crystal	space group	case	functional	remark	mean electron effective mass [m_e]
C8H6I4	P-1, triclinic	pressure: 3 GPa	r2SCAN+D3(BJ)	-	2.36
GaSiO3	P-31m, trigonal	[1-100]–[0001] shear strain: +0.75%	DFT-HSE06	-	0.40
La2MoO6	I-42m, tetragonal	-	DFT-PBEsol	doubtful	1.98
CdZrSi2O7	C2	-4.5% uniaxial strain along [100], other dimensions held	BEEF-vdW	-	0.62